Relaxed structures from a DFT study of interstitial Li at the In core of the 30° Shockley partial in InP (F-43m)

They can include metastable forms and reference structures, such as a clean host or a free molecule. Learned potentials proposed many of the starting structures, and made any amorphous part.

The defect in the dipole's cell (In288LiP288), relaxed in r2SCAN:
577
Lattice="22.3452 -20.4671 0.9988 21.172 20.4671 -0.9253 0 0 16.707" pbc="T T T"
P 13.007 9.792 -0.409
In 27.547 7.223 -0.253
P 27.514 9.777 -0.254
In 15.438 10.625 -0.277
In 29.908 10.647 -0.338
P 15.471 13.189 -0.251
P 17.897 6.386 -0.229
P 25.143 6.374 -0.194
In 20.314 7.225 -0.192
P 20.287 9.781 -0.207
In 22.699 10.627 -0.202
P 22.702 13.184 -0.162
In 17.897 14.037 -0.172
In 25.107 14.035 -0.196
In 25.213 3.821 -0.134
P 17.971 16.596 -0.076
P 25.132 16.59 -0.112
In 20.396 17.467 -0.055
In 15.859 0.441 0.034
In 22.938 0.414 0.023
P 13.522 -0.48 0.14
In 27.985 -2.991 0.24
In 13.549 -3.034 0.294
P 32.98 -3.702 0.352
In 11.178 -6.565 0.486
In 32.953 -6.32 0.471
P 11.227 -4.05 0.496
P 8.738 -7.281 0.623
In 6.349 -3.004 0.741
In 35.474 -2.975 0.863
P 6.394 -0.442 0.874
In 4.061 0.47 0.995
P 42.959 -0.441 1.102
P 35.54 -0.4 1.233
In 40.568 0.427 1.167
P 4.406 3.004 1.246
In 6.86 3.833 1.306
P 6.922 6.391 1.42
In 35.931 3.909 1.519
P 9.975 -0.637 1.637
P 35.971 6.452 1.559
In 9.361 7.205 1.615
P 11.893 2.922 1.717
P 33.522 3.158 1.7
In 31.145 7.293 1.706
P 31.131 9.836 1.733
In 11.794 10.674 1.658
In 14.303 3.825 1.843
P 14.245 6.383 1.761
P 28.763 6.391 1.831
In 16.67 7.225 1.85
P 16.656 9.784 1.823
In 26.312 10.628 1.841
In 28.818 3.835 1.894
P 21.526 6.376 1.904
In 23.936 7.224 1.895
P 23.905 9.779 1.884
In 19.076 10.629 1.88
P 19.096 13.188 1.919
P 26.307 13.183 1.877
In 21.51 14.043 1.936
P 31.306 -0.446 1.957
P 19.185 2.974 1.953
P 26.426 2.971 1.959
In 21.596 3.821 1.969
P 21.57 16.601 2.03
In 23.981 17.468 2.002
P 24.171 -0.444 2.11
In 12.246 0.411 2.144
In 19.347 0.426 2.133
In 26.563 0.42 2.079
P 16.948 -0.428 2.184
P 19.529 -17.482 2.299
In 21.939 -16.618 2.251
P 22.006 -14.061 2.336
In 24.423 -13.211 2.341
In 21.994 -6.394 2.339
P 21.927 -3.839 2.262
In 17.102 -2.98 2.298
In 24.337 -2.995 2.27
In 17.206 -13.185 2.398
P 24.446 -10.651 2.371
P 17.203 -10.634 2.427
In 19.612 -9.792 2.376
In 26.867 -9.809 2.416
P 19.584 -7.237 2.357
P 26.858 -7.247 2.383
In 14.754 -6.403 2.448
P 14.709 -3.848 2.408
P 29.231 -3.839 2.356
In 31.647 -2.969 2.411
In 29.279 -6.402 2.46
In 9.964 -3.101 2.48
In 33.512 0.747 2.493
P 31.728 -10.683 2.559
In 12.376 -9.815 2.568
P 12.358 -7.267 2.611
P 34.162 -7.209 2.592
In 7.534 -6.434 2.719
In 36.604 -6.415 2.827
P 7.561 -3.884 2.779
In 7.825 0.43 2.806
P 36.673 -3.85 2.943
In 39.121 -3.009 3.018
P 2.973 -0.439 3.102
P 39.334 -0.454 3.223
In 0.587 0.436 3.162
In 36.945 0.387 3.341
P 8.134 2.93 3.377
P 37.088 2.964 3.569
In 10.593 3.724 3.746
P 10.585 6.31 3.725
In 34.778 7.279 3.668
In 32.377 4.013 3.82
P 32.345 6.533 3.803
In 13 7.213 3.83
P 13.006 9.79 3.766
In 29.925 10.662 3.833
In 27.555 7.24 3.921
P 27.526 9.794 3.921
In 15.433 10.631 3.901
P 15.459 13.197 3.929
P 15.527 2.97 3.969
P 30.042 2.973 3.963
In 17.954 3.816 4.027
In 25.215 3.825 4.041
P 17.889 6.373 3.95
P 25.153 6.38 3.98
In 20.308 7.22 3.987
P 20.289 9.779 3.969
In 22.702 10.632 3.976
P 22.717 13.191 4.014
In 17.885 14.039 4.008
In 25.126 14.051 3.98
In 30.129 0.4 4.108
P 22.816 2.97 4.064
P 17.949 16.598 4.113
P 25.192 16.612 4.063
In 20.37 17.464 4.126
P 27.745 -0.453 4.19
P 20.582 -0.439 4.208
In 15.661 0.425 4.235
In 22.973 0.419 4.191
P 23.13 -17.474 4.337
In 25.552 -16.612 4.341
In 20.718 -2.99 4.346
In 18.317 -16.628 4.394
P 25.628 -14.055 4.434
In 20.797 -13.209 4.429
P 23.208 -7.244 4.434
In 18.379 -6.393 4.449
P 18.318 -3.84 4.38
P 25.564 -3.848 4.376
In 27.98 -2.998 4.422
P 13.223 -0.436 4.368
P 18.387 -14.066 4.473
In 28.054 -13.211 4.5
P 20.812 -10.65 4.462
P 28.091 -10.648 4.515
In 16.004 -9.795 4.527
In 23.227 -9.802 4.456
P 15.976 -7.246 4.519
In 25.627 -6.405 4.461
P 32.99 -3.734 4.546
In 13.477 -2.985 4.475
P 13.604 -10.649 4.624
In 30.518 -9.801 4.628
P 30.532 -7.225 4.567
In 11.115 -6.356 4.672
In 32.951 -6.323 4.658
P 11.06 -3.767 4.69
P 8.733 -7.254 4.798
In 6.435 -2.998 4.909
In 35.452 -2.976 5.031
P 6.737 -0.439 4.999
In 4.293 0.428 5.137
P 42.869 -0.442 5.285
In 33.593 0.666 5.267
In 40.479 0.43 5.36
P 4.444 2.982 5.412
P 35.837 -0.473 5.488
In 6.884 3.815 5.462
P 6.933 6.378 5.583
In 35.958 3.905 5.685
P 35.98 6.449 5.743
In 9.365 7.203 5.784
In 11.795 10.669 5.836
P 11.842 2.885 5.923
P 33.563 3.133 5.883
P 14.23 6.36 5.941
In 31.135 7.31 5.909
P 31.127 9.849 5.916
In 14.273 3.794 6.032
In 28.813 3.833 6.035
P 28.759 6.39 6.002
In 16.658 7.214 6.025
P 16.651 9.776 5.995
In 26.311 10.621 6.018
P 19.193 2.974 6.127
P 26.421 2.969 6.131
In 21.603 3.82 6.145
P 21.529 6.374 6.079
In 23.938 7.22 6.069
P 23.905 9.775 6.06
In 19.073 10.624 6.054
P 19.097 13.184 6.09
P 26.301 13.174 6.06
In 21.512 14.043 6.106
P 31.452 -0.394 6.191
P 21.576 16.602 6.194
In 23.986 17.478 6.159
P 16.97 -0.436 6.282
P 24.157 -0.447 6.299
In 19.364 0.425 6.27
In 26.544 0.417 6.269
In 21.921 -16.616 6.428
P 21.925 -3.84 6.447
In 24.336 -2.997 6.45
P 19.508 -17.481 6.473
P 21.998 -14.058 6.512
In 24.414 -13.201 6.519
P 24.445 -10.643 6.547
P 19.582 -7.237 6.542
In 21.994 -6.395 6.52
P 14.71 -3.856 6.535
P 29.256 -3.82 6.529
In 17.101 -2.987 6.454
In 17.211 -13.185 6.576
P 17.205 -10.633 6.612
In 19.613 -9.791 6.556
In 26.868 -9.802 6.595
P 26.864 -7.239 6.56
In 14.759 -6.409 6.606
In 29.287 -6.386 6.635
In 31.677 -2.924 6.574
In 12.101 0.401 6.563
P 31.729 -10.687 6.733
In 12.376 -9.819 6.705
P 12.36 -7.273 6.7
P 34.162 -7.221 6.773
In 7.528 -6.449 6.907
In 9.928 -3.099 6.918
In 36.596 -6.409 7.016
P 7.529 -3.904 7
P 36.649 -3.848 7.129
In 39.091 -2.998 7.207
P 2.999 -0.426 7.188
In 7.681 0.447 7.231
In 0.602 0.436 7.274
P 39.316 -0.446 7.459
In 36.936 0.457 7.607
P 8.09 2.966 7.579
P 9.931 -0.628 7.745
P 37.102 3.01 7.764
In 34.764 7.288 7.844
In 10.562 3.743 7.94
P 10.575 6.323 7.904
P 13.007 9.788 7.943
In 32.357 3.926 7.973
P 32.352 6.473 7.969
In 12.997 7.213 8.008
In 29.907 10.648 8.017
P 15.556 2.975 8.142
P 30 3.004 8.135
P 17.896 6.386 8.124
In 27.55 7.218 8.102
P 20.287 9.781 8.146
P 27.515 9.773 8.099
In 15.436 10.626 8.076
P 15.469 13.19 8.102
In 30.164 0.459 8.225
P 22.816 2.966 8.245
In 17.968 3.834 8.197
In 25.22 3.817 8.22
P 25.145 6.371 8.159
In 20.314 7.226 8.161
In 22.699 10.628 8.151
P 22.701 13.184 8.191
In 17.894 14.038 8.181
In 25.107 14.036 8.156
P 25.132 16.591 8.241
P 27.781 -0.439 8.346
P 17.967 16.597 8.276
In 20.391 17.468 8.299
P 20.543 -0.433 8.393
In 15.858 0.442 8.387
In 22.948 0.413 8.377
P 23.134 -17.476 8.5
In 25.558 -16.616 8.499
In 20.701 -2.985 8.522
P 13.521 -0.48 8.494
In 18.334 -16.615 8.583
P 25.63 -14.059 8.599
In 20.802 -13.205 8.61
P 20.819 -10.647 8.64
In 23.232 -9.8 8.635
P 23.214 -7.242 8.611
In 18.364 -6.389 8.627
In 25.631 -6.399 8.635
P 18.295 -3.832 8.558
P 25.574 -3.841 8.55
In 13.549 -3.034 8.648
In 27.99 -2.985 8.585
P 18.394 -14.057 8.654
In 28.06 -13.225 8.666
P 28.09 -10.659 8.689
In 15.987 -9.792 8.705
P 15.956 -7.237 8.7
P 30.528 -7.231 8.742
P 32.979 -3.746 8.718
P 13.576 -10.625 8.802
In 30.517 -9.808 8.802
In 11.178 -6.565 8.84
In 32.948 -6.33 8.833
P 11.227 -4.05 8.85
P 8.738 -7.28 8.977
In 6.348 -3.005 9.094
In 35.418 -2.934 9.202
P 6.391 -0.442 9.227
In 4.057 0.469 9.347
P 42.962 -0.441 9.454
In 40.572 0.426 9.521
P 35.627 -0.399 9.63
P 4.404 3.003 9.599
In 6.859 3.831 9.659
P 6.921 6.388 9.773
In 35.933 3.891 9.876
P 35.971 6.44 9.914
P 9.974 -0.637 9.99
In 9.36 7.202 9.969
In 11.796 10.665 10.014
P 11.892 2.922 10.071
P 33.524 3.137 10.051
P 14.244 6.383 10.115
In 31.144 7.297 10.065
P 31.131 9.839 10.089
In 14.302 3.825 10.197
In 28.825 3.828 10.248
P 28.765 6.386 10.186
In 16.669 7.225 10.203
In 23.936 7.223 10.247
P 16.656 9.784 10.175
P 23.905 9.779 10.237
In 19.076 10.629 10.233
In 26.312 10.627 10.193
P 26.306 13.183 10.23
P 31.268 -0.459 10.34
P 19.186 2.974 10.306
P 26.431 2.968 10.315
In 21.596 3.821 10.321
P 21.526 6.375 10.256
P 19.095 13.188 10.271
In 21.51 14.043 10.289
In 26.584 0.416 10.434
P 21.569 16.601 10.382
In 23.98 17.468 10.355
P 16.949 -0.427 10.537
P 24.185 -0.442 10.467
In 12.245 0.411 10.497
In 19.348 0.426 10.485
In 21.937 -16.619 10.604
P 21.926 -3.839 10.614
In 24.336 -2.994 10.619
In 33.511 0.664 10.637
P 19.529 -17.483 10.653
P 22.005 -14.062 10.689
In 24.422 -13.213 10.694
P 24.444 -10.653 10.725
In 19.611 -9.793 10.729
P 26.854 -7.251 10.736
P 19.583 -7.238 10.711
In 21.994 -6.394 10.691
P 29.228 -3.844 10.704
In 17.102 -2.98 10.652
In 31.646 -2.964 10.735
In 17.203 -13.19 10.752
P 17.203 -10.638 10.78
In 26.865 -9.812 10.768
In 14.754 -6.403 10.802
In 29.274 -6.404 10.808
P 14.71 -3.848 10.762
In 9.964 -3.1 10.834
P 31.727 -10.688 10.911
In 12.376 -9.815 10.922
P 34.167 -7.225 10.945
P 12.358 -7.267 10.964
In 7.533 -6.433 11.073
P 7.56 -3.883 11.132
In 36.601 -6.406 11.178
In 7.824 0.43 11.159
P 36.661 -3.844 11.272
In 39.111 -3.012 11.37
P 2.974 -0.439 11.456
In 0.587 0.435 11.516
P 39.371 -0.462 11.59
In 36.986 0.373 11.703
P 8.134 2.93 11.731
P 37.097 2.956 11.929
In 34.778 7.274 12.02
In 10.592 3.724 12.1
P 10.585 6.31 12.08
P 13.007 9.788 12.124
In 32.387 3.999 12.17
P 32.348 6.523 12.154
In 13.001 7.212 12.186
In 29.925 10.663 12.189
P 15.527 2.97 12.322
P 30.045 2.977 12.329
P 17.889 6.373 12.303
P 25.152 6.38 12.333
In 20.308 7.22 12.339
In 27.553 7.241 12.272
P 20.288 9.779 12.322
P 27.525 9.795 12.274
In 15.434 10.63 12.253
In 22.702 10.632 12.328
P 15.461 13.195 12.276
In 25.126 14.051 12.333
P 22.815 2.969 12.417
In 17.953 3.816 12.379
In 25.213 3.825 12.391
P 22.717 13.191 12.367
In 17.887 14.037 12.362
P 25.192 16.612 12.415
In 22.974 0.419 12.541
In 30.143 0.407 12.466
P 17.95 16.596 12.463
In 20.371 17.463 12.479
P 20.583 -0.439 12.56
P 27.757 -0.45 12.564
In 15.66 0.425 12.588
P 23.129 -17.475 12.69
In 25.551 -16.613 12.694
P 18.318 -3.841 12.733
P 25.556 -3.849 12.727
In 20.718 -2.99 12.698
P 13.222 -0.435 12.721
In 18.319 -16.628 12.75
P 18.388 -14.066 12.827
P 25.628 -14.056 12.787
In 20.797 -13.21 12.783
P 20.812 -10.65 12.816
In 23.226 -9.803 12.809
P 23.206 -7.245 12.788
In 18.379 -6.394 12.802
In 25.624 -6.407 12.812
In 13.477 -2.985 12.828
In 27.968 -2.998 12.757
In 28.054 -13.213 12.853
P 28.09 -10.649 12.868
In 16.004 -9.797 12.88
P 15.976 -7.247 12.873
P 30.531 -7.228 12.915
P 32.995 -3.742 12.876
P 13.604 -10.652 12.977
In 30.518 -9.805 12.979
In 11.115 -6.356 13.026
In 32.952 -6.33 13
P 11.059 -3.766 13.044
P 8.733 -7.253 13.152
In 6.435 -2.998 13.263
In 35.462 -2.979 13.37
P 6.737 -0.439 13.353
In 33.611 0.672 13.429
In 4.294 0.428 13.491
P 42.881 -0.444 13.646
In 40.495 0.429 13.723
P 35.836 -0.478 13.841
P 4.444 2.983 13.766
In 6.884 3.816 13.816
P 6.933 6.38 13.936
In 35.956 3.899 14.034
P 35.979 6.445 14.096
In 9.366 7.205 14.138
P 33.568 3.101 14.225
In 11.795 10.672 14.191
P 11.842 2.886 14.277
P 14.231 6.36 14.297
In 31.139 7.304 14.259
P 16.652 9.776 14.348
P 31.128 9.844 14.269
In 14.273 3.794 14.386
In 28.803 3.843 14.385
P 21.528 6.375 14.432
P 28.757 6.398 14.356
In 16.658 7.213 14.378
In 23.937 7.221 14.421
P 23.904 9.776 14.413
In 19.074 10.623 14.408
In 26.31 10.622 14.371
P 19.098 13.183 14.444
P 26.3 13.175 14.413
P 19.191 2.974 14.48
P 26.415 2.972 14.485
In 21.601 3.821 14.497
In 21.513 14.042 14.46
P 21.577 16.601 14.547
In 23.987 17.478 14.513
P 16.968 -0.437 14.634
P 31.511 -0.4 14.59
In 19.362 0.424 14.621
In 26.53 0.421 14.62
P 24.148 -0.448 14.654
P 19.511 -17.481 14.83
In 21.923 -16.616 14.783
P 21.923 -3.841 14.802
In 17.101 -2.988 14.808
In 24.333 -2.998 14.803
P 21.999 -14.059 14.866
In 17.21 -13.187 14.928
In 24.414 -13.203 14.872
P 24.443 -10.645 14.9
In 19.612 -9.793 14.91
In 26.866 -9.806 14.948
P 19.581 -7.238 14.896
P 26.858 -7.244 14.912
In 21.992 -6.396 14.873
P 14.71 -3.857 14.888
P 29.221 -3.836 14.876
In 31.626 -2.971 14.863
In 12.101 0.401 14.917
P 17.204 -10.635 14.965
In 14.759 -6.41 14.959
In 29.282 -6.402 14.983
P 31.729 -10.684 15.086
In 12.376 -9.82 15.057
P 12.36 -7.273 15.053
P 34.165 -7.213 15.122
In 7.527 -6.448 15.262
In 9.928 -3.098 15.272
In 36.605 -6.416 15.365
P 7.529 -3.903 15.353
P 36.661 -3.855 15.471
P 3.004 -0.427 15.545
In 39.102 -3 15.558
In 0.609 0.436 15.633
In 7.682 0.448 15.585
P 39.311 -0.446 15.815
P 8.09 2.967 15.933
In 36.931 0.461 15.95
P 9.932 -0.628 16.099
P 37.099 3.011 16.121
In 34.762 7.288 16.193
In 10.562 3.744 16.294
In 32.359 3.909 16.308
P 10.575 6.324 16.258
P 32.353 6.459 16.318
In 12.997 7.216 16.362
P 15.557 2.975 16.495
P 29.992 3.013 16.484
In 30.117 0.475 16.574
P 22.811 2.966 16.598
In 17.969 3.834 16.551
Li 33.139 -0.829 16.679
P 20.536 -0.434 16.746
P 27.76 -0.447 16.701
P 23.137 -17.475 16.856
In 18.334 -16.615 16.937
In 25.561 -16.614 16.853
P 18.294 -3.833 16.912
P 25.57 -3.844 16.905
In 20.7 -2.986 16.876
P 18.393 -14.057 17.007
P 25.632 -14.056 16.953
In 20.802 -13.205 16.963
In 28.062 -13.222 17.02
P 28.094 -10.653 17.043
P 20.818 -10.647 16.993
In 23.232 -9.801 16.989
P 23.214 -7.243 16.965
In 18.363 -6.389 16.981
In 25.631 -6.401 16.991
In 15.986 -9.793 17.058
P 15.956 -7.237 17.053
P 30.533 -7.22 17.095
P 13.575 -10.626 17.154
In 30.521 -9.802 17.156
